DFT results

| Compound | Symmetry | Case | Method | Remark | Result |
|---|---|---|---|---|---|
| NbRuRhAl | - | (110) film, about 8 Å thick, with Ga for the outermost Al | GGA-PBEsol | - | density of states N(E) averaged over approximately E_F ± 0.2 eV 0.597 states/eV per atom |
| LaScAl₂ | P4/mmm, tetragonal | (110)-oriented surface, 7.5 Å film | r2SCAN+SOC | - | density of states N(E) averaged over approximately E_F ± 0.2 eV 1.000 states/eV per atom |
| MgScGa | Pnma, orthorhombic | (001)-oriented surface, 4.1 Å film | LDA | - | density of states N(E) averaged over approximately E_F ± 0.2 eV 1.289 states/eV per atom |
| Sc₂NiAs | Amm2, orthorhombic | (010)-oriented surface, 7.3 Å film | r2SCAN+rVV10 | - | density of states N(E) averaged over approximately E_F ± 0.2 eV 0.593 states/eV per atom |
| Co2AlGe2 | - | (0001) film, about 9 Å thick (on the ordered crystal's own axes), with Si for the outermost Ge | SCAN+rVV10 | - | density of states N(E) averaged over approximately E_F ± 0.2 eV 0.297 states/eV per atom |
| MgCu5 | C2/m | (100) surface, 11.6 Å film | HSE | - | density of states N(E) averaged over approximately E_F ± 0.2 eV 0.285 states/eV per atom |
| SrRuIrGa2 | I-4m2 | (100) surface, 12.7 Å film | r²SCAN | - | density of states N(E) averaged over approximately E_F ± 0.2 eV 0.616 states/eV per atom |
| Nb₅Cr₄Fe | P4/mmm, tetragonal | (101)-oriented surface, 6.0 Å film | GGA-PBEsol | - | density of states N(E) averaged over approximately E_F ± 0.2 eV 1.050 states/eV per atom; spin polarization near the Fermi level 2.08 %; maximum spin magnetic moment on a single atom 3.009 μ_B |
| HfAu₄Ga | Cmmm, orthorhombic | (100)-oriented surface, 4.9 Å film | r²SCAN | - | density of states N(E) averaged over approximately E_F ± 0.2 eV 0.628 states/eV per atom |
| ScZrIn | I4mm, tetragonal | (100)-oriented surface, 8.2 Å film | GGA-PBEsol | - | density of states N(E) averaged over approximately E_F ± 0.2 eV 1.162 states/eV per atom |
| CaAg₄P₂ | P4₂/mnm, tetragonal | (001)-oriented surface, 6.1 Å film | HSE | - | density of states N(E) averaged over approximately E_F ± 0.2 eV 0.125 states/eV per atom |
| La₂AlSi | P2₁/m, monoclinic | (010)-oriented surface, 12.2 Å film | AM05 | - | density of states N(E) averaged over approximately E_F ± 0.2 eV 0.750 states/eV per atom |
| Fe₂CoPtNi₂ | P4mm, tetragonal | (110)-oriented surface, 5.5 Å film | r²SCAN | - | density of states N(E) averaged over approximately E_F ± 0.2 eV 0.880 states/eV per atom; maximum spin magnetic moment on a single atom 3.210 μ_B |
| orthorhombic SrIrO₃ | - | (100)-oriented surface, 8.4 Å film | LDA | doubtful: the cells may differ in a second way, such as a distortion that only some of them made, so their differences needn't come from the stated change | density of states N(E) averaged over approximately E_F ± 0.2 eV 0.627 states/eV per atom |
| FeCo₃Ge | Cmcm, orthorhombic | (001)-oriented surface, 4.0 Å film | GGA-PBEsol | - | density of states N(E) averaged over approximately E_F ± 0.2 eV 1.038 states/eV per atom; maximum spin magnetic moment on a single atom 2.792 μ_B |
| Ti2Nb | - | (001) film, about 13 Å thick, with Hf for the outermost Ti | HSE | - | density of states N(E) averaged over approximately E_F ± 0.2 eV 1.281 states/eV per atom |
| Hf₂CuGe | - | (010) film, about 8 Å thick (on the ordered crystal's own axes) | WC | - | density of states N(E) averaged over approximately E_F ± 0.2 eV 0.749 states/eV per atom |
| Ti₂CoZn | P4/mmm, tetragonal | (110)-oriented surface, 6.3 Å film | r2SCAN+rVV10 | - | density of states N(E) averaged over approximately E_F ± 0.2 eV 0.787 states/eV per atom; spin polarization near the Fermi level 19.94 %; maximum spin magnetic moment on a single atom 1.581 μ_B |
| Ti2Ag5 | I4/mmm | (110) surface, 4.1 Å film | HSE | - | density of states N(E) averaged over approximately E_F ± 0.2 eV 0.579 states/eV per atom |
| MgCo₄Ga₃ | R3̄m, rhombohedral | (112̄0)-oriented surface, 10.1 Å film | HISS | - | density of states N(E) averaged over approximately E_F ± 0.2 eV 0.262 states/eV per atom |
| MgScZnIn | F4̄3m, cubic | (110)-oriented surface, 21.6 Å film | r2SCAN+SOC | doubtful | density of states N(E) averaged over approximately E_F ± 0.2 eV 0.374 states/eV per atom |
| Ca₃Mg₄ | I4/mmm, tetragonal | - | GGA-PBEsol | doubtful | density of states N(E) averaged over approximately E_F ± 0.2 eV 0.608 states/eV per atom |
| Ca₃PdZn₈ | C2/m, monoclinic | (100)-oriented surface, 13.1 Å film | EV93 | - | density of states N(E) averaged over approximately E_F ± 0.2 eV 0.436 states/eV per atom |
| AlB2-type magnesium diboride | P6/mmm, hexagonal | (101̄1)-oriented surface, 10.6 Å film | rMS-RPBEl | - | density of states N(E) averaged over approximately E_F ± 0.2 eV 0.242 states/eV per atom |
| La₃Co₃Bi | P6₃/m, hexagonal | (0001)-oriented surface, 8.5 Å film | GGA-PBEsol | - | density of states N(E) averaged over approximately E_F ± 0.2 eV 0.816 states/eV per atom; maximum spin magnetic moment on a single atom 0.000 μ_B |
| TiTaSb | I4/mmm | (001) surface, 14.3 Å film | GGA-PBEsol | - | density of states N(E) averaged over approximately E_F ± 0.2 eV 0.758 states/eV per atom |
| Hf₄InGaN₂ | P6̄m2, hexagonal | (112̄0)-oriented surface, 8.0 Å film | GGA-PBEsol | doubtful | density of states N(E) averaged over approximately E_F ± 0.2 eV 0.562 states/eV per atom |
| Sn₄BiTe₅ | I4/m, tetragonal | (110)-oriented surface, 7.0 Å film | HSE | - | density of states N(E) averaged over approximately E_F ± 0.2 eV 0.302 states/eV per atom |
| Cr3CN | Cmcm | (110) surface, 5.3 Å film | v2-sregTM | - | density of states N(E) averaged over approximately E_F ± 0.2 eV 0.904 states/eV per atom |
| GeSeTe | Pmm2, orthorhombic | sheet, 2 layers | rVV10 | - | density of states N(E) averaged over approximately E_F ± 0.2 eV 0.386 states/eV per atom |
| Pt₃Ni₄ | R3m, rhombohedral | (112̄0)-oriented surface, 5.3 Å film | r²SCAN | - | density of states N(E) averaged over approximately E_F ± 0.2 eV 0.688 states/eV per atom; spin polarization near the Fermi level -41.22 %; maximum spin magnetic moment on a single atom 1.259 μ_B |
| Ag4ZnIn2 | C2/m | - | HSE | - | density of states N(E) averaged over approximately E_F ± 0.2 eV 0.258 states/eV per atom |